DFT results

Formula & Symmetry & System & Method & Result \\
\hline
Cs5KBi2 & P-6m2, No. 187 & neutral vacancy on the potassium sublattice, supercell size: 32 atoms & DFT-PBEsol & N(E) within ~0.4 eV of EF 0.935 states/eV per atom \\
YScTa2N4O2 & Cm, No. 8 & - & MACE-MPA-0 (machine-learned potential) & V/N 12.3 Å³/atom \\